Computed values

clean Mo(110) single-crystal surface, ordered monolayer of the sulfonic acid C10H5F17O3S (R-SO3H → RSO3* + ½ H2, R = 1H,1H,2H,2H-perfluorodecyl) by optB88-vdW on rev-vdW-DF2 geometries (remark: this kind of calculation missed its lab check) -> packing density with the lowest energy per molecule among 2.38, 2.86 and 3.58 3.58 molecules/nm²
bare (001) surface of the monoclinic polymorph of WO3, ordered monolayer of the carboxylic acid C7H5F9O2 (R-COOH → RCOO* + H*, R = 1H,1H,2H,2H-perfluorohexyl, H* on a surface anion) by BEEF-vdW on rev-vdW-DF2 geometries (remark: this kind of calculation missed its lab check; at one density or more, protons moved, so the layer isn't quite the equation's product) -> molecular surface concentration (1.84 or 3.69, whichever has the lower energy per molecule) 3.69 molecules/nm²